[rVV10] C₈H₄N₂S₂ (#14), at 6 GPa: conduction-band effective mass = 3.54 m₀
[revTPSS] Cs5AuO2Te (P4/mmm), +1.5% uniaxial strain along [001] (remark: doubtful): conduction-band effective mass = 0.59 m₀
[GGA-PBEsol] HgTaNi₂ (#123): softest optical mode frequency at q = 0 (negative if unstable) = 74.33 cm⁻¹
[HSE] Ba₂ZnWO₆ (#225): theoretical VBM–CBM gap = 4.6 eV
[r²SCAN] FeCuNi3 (Imm2): density of states within about 0.2 eV of the Fermi energy = 0.816 states/eV per atom, electron spin polarization in an energy window around E_F = -62.97 %, maximum local spin moment = 3.072 μ_B
[PBEsol+SOC] GdPd₂In₃ (#191): density of states within about 0.2 eV of the Fermi energy = 0.763 states/eV per atom, maximum local spin moment = 6.738 μ_B, magnitude of the largest atomic orbital magnetic moment = 0.134 μ_B
[PBEsol+DMFT] MnN (#139): largest long-lived d-shell local moment in the paramagnetic state = 3.287 μ_B, largest instantaneous d-shell magnetic moment = 3.540 μ_B
[PET-OMAD-S (machine-learned potential)] Ag₂ZnSiSSe₃ (#8): atomic volume = 23 Å³/atom
[r²SCAN] Ti₆CuTe₂ (#189): theoretical VBM–CBM gap = 0.0 eV
[r²SCAN] SrMgO₄ (#5), +1.5% biaxial strain in the (100) plane, other dimensions held: directionally averaged hole effective mass (harmonic mean) = 1.861 m₀, median of the energy distribution of optical transitions = 9.995 eV, strain energy E_s = 3.563 meV/atom, average in-plane stress (tensile positive) = 3.506 GPa
[r²SCAN] Fe₃Zn (#166), no spin: density of states within about 0.4 eV of the Fermi energy = 1.443 states/eV per atom, ΔE relative to the FM-initialized calculation = 724.0 meV per Fe atom
[r²SCAN] HfRuRhIn (#215): ΔE_f = -0.8 eV atom⁻¹
[r²SCAN] Sn2Se3 (C2/c) (remark: doubtful: the gap is so narrow that the bands may be inverted): conduction-band effective mass = 0.32 m₀
[rSCAN] A15 Cr₃Pt (#223), +2.25% biaxial strain in the (111) plane: density of states within about 0.2 eV of the Fermi energy = 1.465 states/eV per atom
[r²SCAN] Ba4NiNbO8 (Cmmm): density ρ = 6.370 g/cm3, mean distance to the closest neighbouring atom = 2.190 Å, lattice constant a = 5.732 Å, length of lattice vector b = 13.20 Å, c = 5.713 Å, mean distance d_avg of the 6 nearest atoms from the Nb site = 1.998 Å
[r²SCAN] TiNb₂Mo₃ (#65), -0.75% biaxial strain in the (010) plane: atomic volume = 16 Å³/atom